Simulation summary

compound	space group	system	observed	method	remark	result
amorphous SiO2 (low density)	-	one Xe atom, diffusion bottleneck of a single cell, in an Si9O9 ring, centered 2.56 Å from the closest atom of the guest-free glass, closest contact d(Xe–O) = 2.98 Å	-	r2SCAN+rVV10	the glass is a bond-switching model	hop length 7.0 angstrom; maximum displacement of any glass atom between the initial and final states of the hop 0.0 angstrom; hopping barrier for that one jump from its shallower minimum, using coarser settings 0.76 eV; saddle-point energy of that single hop relative to its lower-energy endpoint (lower-precision settings) 0.78 eV
zinc-blende GeSi	F-43m	germanium-site potassium (KGe)	-	DFT-HSE06	a further charge may be stable	highest stable charge q 0.00 e
Al in place of one Co atom in the top plane of the Co/Si-terminated CoSi2(110) surface	-	-	-	r2SCAN+rVV10 on rescaled rev-vdW-DF2 geometries	the same calculation in rev-vdW-DF2 missed its lab check on pure metals	incorporation energy of Al in place of Co with respect to crystalline Al and ferromagnetic crystalline Co 0.49 eV; E_segr from a like site at 3.8 Å depth to this site (negative if exothermic) -1.85 eV
Si3N4	-	recoiling N atom, β-Si3N4 structure, on a threefold axis, bonded to 3 Si, 182-atom cell at 0 K, kicked about 3° off [0001], 87° from pointing at a bonded neighbour, on a line that passes 0.1 Å from the N atom 2.9 Å ahead, one trajectory after a recoil of 17.2 eV	-	DFT-r2SCAN	not checked against measurements	max. PE over trajectory frames (perfect lattice taken as zero) 15.13 eV
InGaZnO4 in the amorphous state	-	Zn atom (neighbours O at 1.95, 1.99, 1.99 and 2.22 Å; nearest metal Ga at 3.03 Å; 2.03 Å from the defect) at an O vacancy (charge +1; the missing O was bonded to 1 In, 1 Ga and 2 Zn; nearest metals Ga at 1.9 Å, Zn at 2.0 Å, In at 2.5 Å, Zn at 2.6 Å and Zn at 3.3 Å)	-	DFT-r2SCAN	not checked against measurements; a learned potential made the glass; it may ionize in a larger cell; the isotropic part lacks core polarization; this form is never the stable one in HSE06	a_iso(⁶⁷Zn) 68.2 MHz; principal ⁶⁷Zn HFCC (smallest in magnitude) 64.4 MHz; intermediate-magnitude principal component of the zinc-67 hyperfine interaction 65.0 MHz; principal ⁶⁷Zn hyperfine coupling constant of largest magnitude 75.2 MHz
gas-phase reaction Ru(EtCp)Me(CO)2 + H2 → RuHMe(CO)2 + EtCpH	-	-	-	transition-state theory on ωB97M(2)//PBE0-D3(BJ)	not checked against measurements; the saddle lies below the separated products; far from the other functionals; oxidative addition wasn't searched	lg(k′/s⁻¹) at 200 °C and 100 Pa coreactant partial pressure, pseudo-first-order -23.1; lg(k′/s⁻¹) at 300 °C and 100 Pa coreactant partial pressure, pseudo-first-order -18.4; lg(k′/s⁻¹) at 400 °C and 100 Pa coreactant partial pressure, pseudo-first-order -15.1
cobalt adatom on ruthenium (0001)	-	-	-	r2SCAN+rVV10	-	nearest-neighbour distance to Ru at the preferred adsorption site 2.42 angstrom; vertical distance above the outermost atom of the clean surface, at the minimum-energy site 1.80 angstrom; Bader charge at the most stable site 0.22 e; adatom local spin magnetic moment, magnitude, by Hirshfeld analysis at the energetically most favourable site 2.22 μB; relative energy of the hcp site with respect to the fcc site -0.134 eV
cubic Mo3Al	Pm-3n	chlorine interstitial (Cl_i), energetically preferred site, Cl with 3 Mo and 2 Al neighbors	-	DFT-r2SCAN	-	Cl Bader charge -1.21 e; V_Bader(Cl) 14.5 Å^3
amorphous Ta2O5 with 4.7×10¹⁴ OH/cm²	-	reaction O-H* + HfCp(OMe)3 → O-Hf(C5H5)(OMe)2* + MeOH (HfCp(OMe)3 = (cyclopentadienyl)trimethoxohafnium), in-plane cell area 1.27 nm²	-	HSE06-D3(BJ)//r2SCAN+rVV10	r2SCAN+rVV10 missed its lab check on barriers; one patch of a glass that a learned potential made; the slab has a lower form	transition-state level, with the zero of energy at the separated reactants -1.73 eV
cubic Rh	Fm-3m	(465) face, non-reconstructed, misoriented from the (111) plane	Rh (fcc, Fm-3m): work function 4.75 eV (polycrystal)	RPBE on rescaled PBEsol geometries	not checked against measurements	electron work function 4.76 eV
monoclinic Ga2O3	-	Tc atom occupying a Ga lattice site, Ga site, CN = 4 (O), d_avg = 1.84 Å, M = 1 μB (q = +3), 2 μB (q = +2), metastable at q = +2	-	DD-r2SCAN	such values missed their lab check	vertical emission energy for radiative electron capture at charge state +3 2.88 eV; vertical defect-to-conduction-band transition energy, initial charge +2 5.22 eV
the reaction CHCHCC* → CHCHC* + C* on Mo/N-terminated β-Mo2N(001)	-	-	-	optB88-vdW//rev-vdW-DF2	the same calculation in rev-vdW-DF2 missed its lab check; a much lower path may exist	forward barrier E_a,fwd, referenced to the adsorbed reactant 1.32 eV
hydrolytic Ge–Ge scission of Ge(SiH3)2(OH)-GeH3, a cluster model for SiGe, in water	-	pure water, 3 explicit water molecules added, via the associative pathway	-	ωB97M-V/C-PCM//B3LYP-D4	this method missed its lab check; in ωB97M-V/SMD it lies below a neighboring minimum, so is no barrier from that side	free energy of TS1 (Ge–O formation with H transfer) relative to the isolated reactants at 25 °C 136.4 kJ/mol; ΔG(TS3, H transfer) vs. separated reactants at 25 °C 138.5 kJ/mol; ΔG_TS4 relative to the sum of the isolated reactants (H transfer, T = 25 °C) 132.6 kJ/mol
bare, unpassivated (10-10) AlN	-	O atom (bonded to H and O, and to Al of the surface) of intact adsorbed H2O2, at a coverage of 1.08/nm²	-	HSE06 ΔSCF on r2SCAN+rVV10 geometries	not checked against measurements; at best metastable, as a reacted form is lower; less sure, as electrons probably drifted into a level that the hole pulls down	ΔBE(O 1s) vs. O bonded to H and O in H2O2(g) -0.94 eV
amorphous HfO2 with 6.7×10¹⁴ OH/cm²	-	inhibitor layer of trimethoxy(propyl)silane (bound by Si(nPr)(OMe)3 + H* → SiC5H13O2* + CH4O), in-plane cell area 1.19 nm²	-	optB88-vdW//r2SCAN+rVV10	r2SCAN+rVV10 missed its lab check on layers' densities and losses; one patch of a glass that a learned potential made	full-layer coverage, until sites run out or further molecules gain over 0.6 eV less than the first 2.5 molecules per nm²
tricarbonyl(2,3-dimethylbutadiene)ruthenium adsorbed on TiN(111), with a full layer of NH in the places of the next N	-	intact molecule, surface coverage 1.08 nm^-2	-	r2SCAN+rVV10	an idealized termination	Bader net charge on the adsorbed molecule or its fragments -0.02 e; work function shift upon adsorption 0.24 eV
second transition state in the aqueous cleavage of the Si-N bond of Si(OH)-NH at a corner of the cage Si4(NH)6, whose other corners bear H (a cluster model of silicon nitride) by acid hydrolysis with H3O⁺	-	3 further explicit waters, etchant at 1 mol/L, associative path; at this point: Si-N breaks and H transfer	-	B3LYP-D4/C-PCM	-	Si–N(leaving group) distance 2.351 angstrom; absolute value of the imaginary frequency 138 1/cm
amorphous multicomponent oxide with In, Ga and Zn cations in a mole ratio of 2:1:1	-	O atom (bonded to 2 In and 1 Ga; to 2 In, 1 Ga and 1 Zn without the defect; 3.91 Å from the defect) at interstitial H (charge +1; as a hydroxyl; nearest metals Ga at 2.3 Å, In at 2.4 Å, Ga at 2.5 Å, Ga at 2.8 Å and In at 3.0 Å)	-	DFT-r2SCAN	such values missed their lab check; a learned potential made the glass	¹⁷O quadrupolar coupling constant C_Q 5.27 MHz; electric-field-gradient (EFG) asymmetry η 0.42
vacancy-compensated Sb-doped Pca2₁ ZrO2, Sb on 12.5% of cation sites and vacancies on 3.12% of O sites	-	unstressed, disorder represented by a single Zr28Sb4O62 quasirandom cell	-	DFT (LDA)	not checked against measurements	unit-cell parameter a 5.272 angstrom; lattice constant b 5.047 angstrom; c-axis length 5.061 angstrom
bare Mo(110)	-	reaction C5H13O2Si* + H2O → C5H14O2Si + OH* at a full inhibitor layer of trimethoxy(propyl)silane (bound by Si(nPr)(OMe)3 → SiC5H13O2* + CH2O* + ½ H2; 2.0 per nm²), 1.54 nm² cell, gas at 10 Pa	-	transition-state theory on r2SCAN+rVV10	this method missed its lab check on layers' densities and losses; other bonds change too	activation energy from the local Arrhenius slope for gaseous product desorption at 250 °C 1.46 eV; log10 of the pre-exponential factor for product desorption in s⁻¹ at 250 °C 21.3; decadic logarithm of the rate constant for release of the gaseous product from the surface in s⁻¹ at 250 °C 7.3
the gas-phase dissociative ionization e⁻ + ZrClBr3 → ZrClBr2⁺ + Br + 2 e⁻	-	-	-	B2GP-PLYP-D3(BJ)//ωB97X-D3(BJ)	not checked against measurements	0 K thermochemical limit for the reaction 11.99 eV
amorphous indium zinc oxide with an atomic In:Zn ratio of 5:1	-	O atom (bonded to 4 In and 1 Zn at 2.21 to 2.38 Å), pristine structure from quench run 1	-	r2SCAN with semicore states	such values missed their lab check; a learned potential made the glass	¹⁷O quadrupolar coupling constant C_Q 1.40 MHz
solid Al(C3H9As)Cl3 (C3H9As has SMILES C[As](C)C)	-	molecular crystal, SG P21/m, 2 f.u./primitive cell, hypothetical packing modeled on the Ga analog	-	rev-vdW-DF2	this method missed its lab check on differences between like compounds; probably too high, as the crystal has no thermal expansion or disorder	entropy of sublimation at 298 K and 1 bar 212 J/(mol K)
amorphous indium gallium oxide with an atomic In:Ga ratio of 1:1	-	O atom (bonded to 1 In and 2 Ga at 1.85 to 2.09 Å) (the lower in coupling of 2 such), pristine structure from quench run 4	-	HSE06 on r2SCAN geometries	such values missed their lab check; a learned potential made the glass	¹⁷O quadrupolar coupling constant C_Q 5.09 MHz